Calculations on an In atom (bonded to 6 O at 2.10 to 2.47 Å) in amorphous ternary oxide containing indium and gallium in a mole ratio of 1 to 2 (undefected host, quenched structure no. 5) with r²SCAN with semicore states (remark: such values missed their lab check, which had only other elements; a learned potential made the glass) yield a quadrupole coupling C_Q of ¹¹⁵In of -252 MHz.

With r2SCAN, we obtain for an In atom (bonded to 5 O; 3.96 Å from the defect) at an O vacancy (charge +2; the missing O was bonded to 3 Ga; nearest metals Ga at 1.7 Å, Ga at 2.3 Å, Ga at 2.3 Å, Ga at 3.4 Å and Ga at 3.6 Å) in In-Ga-Zn oxide (amorphous, 1:4:1 metal atomic ratio) (remark: such values missed their lab check, which had only other elements; a learned potential made the glass) a quadrupole coupling C_Q of ¹¹⁵In of 206 MHz and a field-gradient asymmetry η of 0.44.

Calculations on an In atom (bonded to 6 O at 2.12 to 2.42 Å) in amorphous In-Zn oxide (In:Zn = 1:1) (defect-free, quenched sample 5) with r²SCAN with semicore states (remark: such values missed their lab check, which had only other elements; a learned potential made the glass) yield a quadrupole coupling C_Q of ¹¹⁵In of -58 MHz.

With LAK on r²SCAN geometries, we obtain for an In atom (bonded to 5 O; 3.66 Å from the defect) at interstitial H (charge -1; as a hydroxyl; nearest metals In at 2.5 Å, In at 2.7 Å, In at 2.7 Å, In at 2.7 Å and In at 2.8 Å) in amorphous ternary oxide containing indium and gallium in a mole ratio of 2 to 1 (remark: such values missed their lab check, which had only other elements; a learned potential made the glass; metals trap two of the electrons, and in HSE06 such forms are almost never as stable as charge +1; includes a lasting rearrangement of the glass; the sign means little, as η is near 1) a quadrupole coupling C_Q of ¹¹⁵In of -194 MHz.

Calculations on an In atom (bonded to 6 O; to 5 O without the defect; 2.63 Å from the defect) at interstitial H (charge +1; as a hydroxyl; nearest metals In at 2.6 Å, Zn at 2.7 Å, In at 2.7 Å, Ga at 2.7 Å and In at 3.0 Å) in In-Ga-Zn oxide (amorphous, 2:1:2 metal atomic ratio) with LAK on r²SCAN geometries (remark: such values missed their lab check, which had only other elements; a learned potential made the glass) yield a quadrupole coupling C_Q of ¹¹⁵In of 285 MHz.

Calculations on an In atom (bonded to 6 O at 2.10 to 2.22 Å) in amorphous In-Ga-Zn oxide (In:Ga:Zn = 3:2:1) (defect-free, quenched sample 7) with r²SCAN with semicore states (remark: such values missed their lab check, which had only other elements; a learned potential made the glass; the sign means little, as η is near 1) yield a quadrupole coupling C_Q of ¹¹⁵In of 127 MHz.

With HSE06 on r²SCAN geometries, we obtain for an In atom (bonded to 6 O; 3.09 Å from the defect) at interstitial H (charge -1; as H on metal; nearest metals In at 1.8 Å, In at 1.9 Å, In at 3.0 Å, In at 3.1 Å and In at 3.1 Å) in amorphous In-Ga oxide (In:Ga = 3:1) (remark: such values missed their lab check, which had only other elements; a learned potential made the glass; usually not the lowest form at this charge) a quadrupole coupling C_Q of ¹¹⁵In of 320 MHz.

Calculations on an In atom (bonded to 4 O at 2.01 to 2.15 Å) in amorphous ternary oxide containing indium and zinc in a mole ratio of 5 to 1 (undefected host, quenched structure no. 3) with LAK on r²SCAN geometries (remark: such values missed their lab check, which had only other elements; a learned potential made the glass) yield a quadrupole coupling C_Q of ¹¹⁵In of -373 MHz.